Simulation summary

crystal	space group	method	cohesive energy per volume by diffusion Monte Carlo [eV/Å³]
Mg7Al22O40	Cm	derived from r2SCAN and from diffusion Monte Carlo on cohesion (with LDA's fixed nodes)	0.659
Mg3(BO3)F3	P63/m	derived from r2SCAN and from diffusion Monte Carlo on cohesion (with LDA's fixed nodes)	0.535
B$_{8}$O	Cm	derived from r2SCAN and from diffusion Monte Carlo on cohesion (with LDA's fixed nodes)	0.846
calcite-type ScBO3	R-3c	derived from r2SCAN and from diffusion Monte Carlo on cohesion (with LDA's fixed nodes)	0.698
AlSiO$_{3}$	P$\bar{3}$1m	derived from r2SCAN and from diffusion Monte Carlo on cohesion (with LDA's fixed nodes)	0.588